First-principles data

crystal, case, method, remark, standard deviation over atoms of the initial-state Ru 3d shift [eV]
amorphous HfO2 between Ru(0001) electrodes, mean line of the regular Ru atoms inside the electrode in a stack, PBEsol on r2SCAN geometries, "one small model of the interface; the stack has a lower, rebuilt form", 0.02
Ru(0001)/a-SiO2/Ru(0001) MIM structure with 1.1 added oxygen atoms per nm², mean line of the regular Ru atoms inside the electrode in a stack, PBEsol on r2SCAN geometries, one small model of the interface, 0.02